Computed values

crystal & space group & system & functional & remark & result \\
\hline
Bi3ScSe6 & P21/m & (10-1) surface & r2SCAN+rVV10 & - & valence band maximum below the vacuum level 4.69 eV \\
KSrNb2O6 & P4/mmm & (201) surface & r2SCAN & - & γ_surf 1.21 J/m² \\
tetragonal Ti3Zn2Al2 & I4/mmm & - & r2SCAN & the magnetic order is undecided & net magnetization 0.00 μ_B/atom \\
Sc4Rh7Ge6 & Im-3m & - & phonons alone in r2SCAN, at 300 K & - & r2SCAN electron mean free path at 300 K, including any spin-orbit correction 5.5 nm; phonon contribution to the electrical resistivity at 300 K 42.02 μΩ cm \\
double perovskite Ba2MnWO6 & - & - & HSE06 & - & Λ_50 at 300 K (phonon BTE, HSE06) 7.7 nm; relative contribution of four-phonon processes to the scattering of heat-carrying modes at 300 K, from the Boltzmann transport equation with HSE06 15.4 % \\
HfBeBi & P4/nmm & (210) surface & r2SCAN+rVV10 & - & γ_surf 0.22 J/m² \\
hexagonal La3CuGeSe7 & P63 & - & r2SCAN+rVV10 & - & ΔH_f -1.65 eV per atom \\
Sc3InO6 & Cmc21 & - & r2SCAN & - & r2SCAN electronic dielectric constant 4.61 \\
NbBr4 & C2/m & (11-2) surface & r2SCAN+rVV10 & may be polar & γ_surf 0.32 J/m² \\
rhombohedral Ba4PtO6 & R-3c & - & r2SCAN0 & - & ε(0) 16.1 \\
rhombohedral Ac4N3(01-18) surface & R-3m & - & r2SCAN & - & γ_surf 0.63 J/m² \\
orthorhombic Mg(N3)2 & Fddd & - & r2SCAN with independent particles and HSE06's gap & - & Abbe value 24.2; spread of the absorption onset energy E_onset between polarisations 0.34 eV; ε_∞ (IPA) 2.53; theoretical maximum solar cell efficiency for a film 500 nm thick 0.0 %; linear absorption coefficient at a wavelength of 589 nm 0.00 per μm \\
WRh & Pmma & (111) surface & r2SCAN & - & work function φ 4.77 eV \\
BeCdSn2P4 & I-4 & - & r2SCAN & - & λ (r2SCAN, 0.1 holes/atom) 0.39; ω_log (r2SCAN, 0.1 holes/atom) 17.3 meV; r2SCAN superconducting transition temperature from anisotropic theory with 0.1 holes per atom 0.6 K; r2SCAN superconducting transition temperature at a doping of 0.1 holes per atom 0.6 K \\
hexagonal Ru5Ir & P-62m & - & r2SCAN+rVV10 & - & ρ × λ 5.6 10⁻¹⁶ Ω m²; resistivity × electron MFP, best axis 4.6 10⁻¹⁶ Ω m²; ρλ along the worst axis 6.2 10⁻¹⁶ Ω m²; transport spin polarization (negative if minority spins dominate) 0.00 % \\
tetragonal MgPt2Zn4 & P42/mnm & - & r2SCAN & - & cell volume per atom 15.8 Å3/atom \\
Cu2InAlTeS3 & P1 & - & HSE06 & - & calculated direct gap E_g^dir 1.70 eV \\
tetragonal CdIn2SnAs4 & I-42m & temperature: 300, mass of: Sn, mass: 72.6 & Boltzmann equation in r2SCAN+rVV10, with Sn's mass set to 72.6 & without scattering by electrons & directionally averaged κ_L at 300 K from the r2SCAN phonon BTE with one element's mass altered 10.93 W/mK; maximum directional κ_L at 300 K from the r2SCAN phonon Boltzmann transport equation with one element's mass modified 11.10 W/mK; lattice thermal conductivity along the least conductive direction at 300 K (BTE, r2SCAN, one element's atomic mass modified) 10.58 W/mK; ratio of κ_ph along the most conductive direction to that along the least conductive at 300 K with one element assigned a different mass (Boltzmann transport, r²SCAN meta-GGA) 1.05; isotopically pure average lattice thermal conductivity at 300 K (r2SCAN, BTE, one element's mass changed) 11.00 W/mK; lattice thermal conductivity along the a axis at 300 K from the Boltzmann transport equation in r2SCAN with the atomic mass of one element changed 11.10 W/mK \\
tetragonal LiPtPb4 & I4/mcm & - & r2SCAN & - & bulk modulus B 50 GPa \\
tetragonal GdVO4 & I41/amd & temperature: 300, grain: 20 & Boltzmann equation in the hybrid HSE06 & - & average phonon linewidth as a percentage of frequency at 300 K from a BTE calculation at the HSE06 level 1.92 %; off-diagonal fraction κ_OD/κ_L at 300 K from phonon Boltzmann transport at the HSE06 level 4.92 % \\
monoclinic Ag2In2SeS3 & C2 & - & derived from AMSET without the carriers' screening of phonons (r2SCAN's bands fitted to HSE06's, with spin-orbit coupling), and from the phonons' Boltzmann equation (r2SCAN+rVV10) & - & figure of merit zT at 600 K and optimal electron doping, with κ_l scaled from its 300 K value 0.65 \\
triclinic MgFeSn2O6 & P1 & - & r2SCAN+U & - & net magnetization 0.00 μ_B/atom \\
orthorhombic Ba2CuGeSi2 & Pmm2 & spin-orbit: if heavy & r2SCAN & - & phonon-limited resistivity at 300 K along the most conductive direction (r2SCAN, with any spin-orbit correction) 51.65 μΩ cm; resistivity anisotropy ρ_max/ρ_min (r2SCAN, with any spin-orbit correction) 2.77; phonon-limited resistivity at 77 K from the Ziman formula (r2SCAN, including any spin-orbit correction) 14.48 μΩ cm; temperature coefficient of the phonon-limited resistivity at 300 K (r2SCAN, with any spin-orbit correction) 0.358 % per K; Drude relaxation time at 300 K (r2SCAN, with any spin-orbit correction) 8.5 fs; unscreened plasma frequency (r2SCAN, spin-orbit corrected where applicable) 2.64 eV \\
monoclinic ThTa2O7 & C2/m & - & r2SCAN & - & cell volume per atom 12.5 Å3/atom \\